{"formula": "gaseous W(C6H6)2", "case": "name: bis(benzene)tungsten", "xc": "binary-encounter-Bethe (BEB) theory on G0W0 levels//ωB97X-D3(BJ)", "remark": "not checked against measurements", "total electron-impact ionization cross section at 8 eV [Å²]": 3.22, "total electron-impact ionization cross section at 10 eV [Å²]": 5.59, "total electron-impact ionization cross section at 12 eV [Å²]": 8.44, "total electron-impact ionization cross section at 15 eV [Å²]": 13.3, "total electron-impact ionization cross section at 20 eV [Å²]": 21.4, "total electron-impact ionization cross section at 30 eV [Å²]": 32.1}
{"formula": "gaseous ZnCp2", "case": "name: bis(cyclopentadienyl)zinc", "xc": "binary-encounter-Bethe (BEB) theory on G0W0 levels//ωB97X-D3(BJ)", "remark": "not checked against measurements", "total electron-impact ionization cross section at 8 eV [Å²]": 0.0357, "total electron-impact ionization cross section at 10 eV [Å²]": 1.10, "total electron-impact ionization cross section at 12 eV [Å²]": 2.52, "total electron-impact ionization cross section at 15 eV [Å²]": 5.45, "total electron-impact ionization cross section at 20 eV [Å²]": 10.8, "total electron-impact ionization cross section at 30 eV [Å²]": 18.7}
{"formula": "gaseous WF2", "case": "name: tungsten difluoride", "xc": "binary-encounter-Bethe (BEB) theory on G0W0 levels//ωB97X-D3(BJ)", "remark": "not checked against measurements; a ground state's spin is unsure", "total electron-impact ionization cross section at 8 eV [Å²]": 0.00628, "total electron-impact ionization cross section at 10 eV [Å²]": 0.358, "total electron-impact ionization cross section at 12 eV [Å²]": 1.02, "total electron-impact ionization cross section at 15 eV [Å²]": 1.88, "total electron-impact ionization cross section at 20 eV [Å²]": 3.34, "total electron-impact ionization cross section at 30 eV [Å²]": 5.47}
{"formula": "gaseous TaEt", "case": "name: ethyltantalum", "xc": "binary-encounter-Bethe (BEB) theory on G0W0 levels//ωB97X-D3(BJ)", "remark": "not checked against measurements", "total electron-impact ionization cross section at 8 eV [Å²]": 0.821, "total electron-impact ionization cross section at 10 eV [Å²]": 2.27, "total electron-impact ionization cross section at 12 eV [Å²]": 3.72, "total electron-impact ionization cross section at 15 eV [Å²]": 5.72, "total electron-impact ionization cross section at 20 eV [Å²]": 8.69, "total electron-impact ionization cross section at 30 eV [Å²]": 12.1}
{"formula": "gaseous Fe(chd)(CO)3", "case": "name: tricarbonyl(1,3-cyclohexadiene)iron", "xc": "binary-encounter-Bethe (BEB) theory on G0W0 levels//ωB97X-D3(BJ)", "remark": "not checked against measurements", "total electron-impact ionization cross section at 8 eV [Å²]": 0.00297, "total electron-impact ionization cross section at 10 eV [Å²]": 0.604, "total electron-impact ionization cross section at 12 eV [Å²]": 1.50, "total electron-impact ionization cross section at 15 eV [Å²]": 3.62, "total electron-impact ionization cross section at 20 eV [Å²]": 8.93, "total electron-impact ionization cross section at 30 eV [Å²]": 17.6}
{"formula": "gaseous ZrCpMe2", "case": "name: (cyclopentadienyl)dimethylzirconium", "xc": "binary-encounter-Bethe (BEB) theory on G0W0 levels//ωB97X-D3(BJ)", "remark": "not checked against measurements", "total electron-impact ionization cross section at 8 eV [Å²]": 0.392, "total electron-impact ionization cross section at 10 eV [Å²]": 1.33, "total electron-impact ionization cross section at 12 eV [Å²]": 2.98, "total electron-impact ionization cross section at 15 eV [Å²]": 6.05, "total electron-impact ionization cross section at 20 eV [Å²]": 11.5, "total electron-impact ionization cross section at 30 eV [Å²]": 18.8}
{"formula": "gaseous Ir(CO)3", "case": "name: tricarbonyliridium", "xc": "binary-encounter-Bethe (BEB) theory on G0W0 levels//ωB97X-D3(BJ)", "remark": "not checked against measurements", "total electron-impact ionization cross section at 8 eV [Å²]": 0.0201, "total electron-impact ionization cross section at 10 eV [Å²]": 0.499, "total electron-impact ionization cross section at 12 eV [Å²]": 1.50, "total electron-impact ionization cross section at 15 eV [Å²]": 2.91, "total electron-impact ionization cross section at 20 eV [Å²]": 5.71, "total electron-impact ionization cross section at 30 eV [Å²]": 10.4}
{"formula": "gaseous HfI", "case": "name: hafnium monoiodide", "xc": "binary-encounter-Bethe (BEB) theory on Hartree-Fock orbitals with an ωB97M-V threshold", "remark": "not checked against measurements; its ionization threshold is unsure", "total electron-impact ionization cross section at 8 eV [Å²]": 0.505, "total electron-impact ionization cross section at 10 eV [Å²]": 1.69, "total electron-impact ionization cross section at 12 eV [Å²]": 3.27}
{"formula": "gaseous Rh(EtCp)(C2H4)2", "case": "name: (ethylcyclopentadienyl)bis(ethylene)rhodium", "xc": "binary-encounter-Bethe (BEB) theory on G0W0 levels//ωB97X-D3(BJ)", "remark": "not checked against measurements", "total electron-impact ionization cross section at 8 eV [Å²]": 0.208, "total electron-impact ionization cross section at 10 eV [Å²]": 1.54, "total electron-impact ionization cross section at 12 eV [Å²]": 3.59, "total electron-impact ionization cross section at 15 eV [Å²]": 7.90, "total electron-impact ionization cross section at 20 eV [Å²]": 16.0, "total electron-impact ionization cross section at 30 eV [Å²]": 27.4}
{"formula": "gaseous Fe(iPr-amd)2", "case": "name: bis(N,N'-diisopropylacetamidinato)iron", "xc": "binary-encounter-Bethe (BEB) theory on G0W0 levels//ωB97X-D3(BJ)", "remark": "not checked against measurements", "total electron-impact ionization cross section at 8 eV [Å²]": 0.356, "total electron-impact ionization cross section at 10 eV [Å²]": 1.48, "total electron-impact ionization cross section at 12 eV [Å²]": 3.26, "total electron-impact ionization cross section at 15 eV [Å²]": 9.17, "total electron-impact ionization cross section at 20 eV [Å²]": 22.1, "total electron-impact ionization cross section at 30 eV [Å²]": 40.9}
{"formula": "gaseous NbOCl", "case": "name: chlorooxoniobium", "xc": "binary-encounter-Bethe (BEB) theory on G0W0 levels//ωB97X-D3(BJ)", "remark": "not checked against measurements", "total electron-impact ionization cross section at 8 eV [Å²]": 0.00199, "total electron-impact ionization cross section at 10 eV [Å²]": 0.393, "total electron-impact ionization cross section at 12 eV [Å²]": 0.873, "total electron-impact ionization cross section at 15 eV [Å²]": 2.53, "total electron-impact ionization cross section at 20 eV [Å²]": 5.00, "total electron-impact ionization cross section at 30 eV [Å²]": 7.96}
{"formula": "gaseous 4-MeOC6H4NH2", "case": "name: 4-methoxyaniline", "xc": "binary-encounter-Bethe (BEB) theory on G0W0 levels//ωB97X-D3(BJ)", "remark": "not checked against measurements", "total electron-impact ionization cross section at 8 eV [Å²]": 0.117, "total electron-impact ionization cross section at 10 eV [Å²]": 0.709, "total electron-impact ionization cross section at 12 eV [Å²]": 1.64, "total electron-impact ionization cross section at 15 eV [Å²]": 3.70, "total electron-impact ionization cross section at 20 eV [Å²]": 8.00, "total electron-impact ionization cross section at 30 eV [Å²]": 14.6}
{"formula": "gaseous PdCp(OH)", "case": "name: (cyclopentadienyl)(hydroxo)palladium", "xc": "binary-encounter-Bethe (BEB) theory on G0W0 levels//ωB97X-D3(BJ)", "remark": "not checked against measurements; a ground state's spin is unsure", "total electron-impact ionization cross section at 8 eV [Å²]": 0.0322, "total electron-impact ionization cross section at 10 eV [Å²]": 0.510, "total electron-impact ionization cross section at 12 eV [Å²]": 1.69, "total electron-impact ionization cross section at 15 eV [Å²]": 3.95, "total electron-impact ionization cross section at 20 eV [Å²]": 8.17, "total electron-impact ionization cross section at 30 eV [Å²]": 14.2}
{"formula": "gaseous Rh(CO)(PH3)", "case": "name: carbonyl(phosphine)rhodium", "xc": "binary-encounter-Bethe (BEB) theory on G0W0 levels//ωB97X-D3(BJ)", "remark": "not checked against measurements", "total electron-impact ionization cross section at 8 eV [Å²]": 0.155, "total electron-impact ionization cross section at 10 eV [Å²]": 1.09, "total electron-impact ionization cross section at 12 eV [Å²]": 2.27, "total electron-impact ionization cross section at 15 eV [Å²]": 4.09, "total electron-impact ionization cross section at 20 eV [Å²]": 7.42, "total electron-impact ionization cross section at 30 eV [Å²]": 11.8}
{"formula": "gaseous LaH(iPr)2", "case": "name: hydridodiisopropyllanthanum", "xc": "binary-encounter-Bethe (BEB) theory on G0W0 levels//ωB97X-D3(BJ)", "remark": "not checked against measurements", "total electron-impact ionization cross section at 8 eV [Å²]": 0.321, "total electron-impact ionization cross section at 10 eV [Å²]": 2.10, "total electron-impact ionization cross section at 12 eV [Å²]": 3.71, "total electron-impact ionization cross section at 15 eV [Å²]": 6.82, "total electron-impact ionization cross section at 20 eV [Å²]": 12.6, "total electron-impact ionization cross section at 30 eV [Å²]": 20.2}
{"formula": "gaseous VF", "case": "name: vanadium monofluoride", "xc": "binary-encounter-Bethe (BEB) theory on G0W0 levels//ωB97X-D3(BJ)", "remark": "not checked against measurements", "total electron-impact ionization cross section at 8 eV [Å²]": 0.0905, "total electron-impact ionization cross section at 10 eV [Å²]": 0.517, "total electron-impact ionization cross section at 12 eV [Å²]": 0.980, "total electron-impact ionization cross section at 15 eV [Å²]": 1.68, "total electron-impact ionization cross section at 20 eV [Å²]": 2.84, "total electron-impact ionization cross section at 30 eV [Å²]": 4.27}